DFT results

compound	system	method	remark	mean ICOHP for Cl-C pairs where the added Cl binds to 1 C [eV]	avg. Cl-C bond order from ICOBI, added Cl on 1 C
diamond(100)-(2×1), with one H on each dimer atom, after replacing 11.9 H per nm² by Cl	in-plane supercell area: 1.01 nm2	r2SCAN+rVV10	from a provisional projection	-8.56	0.99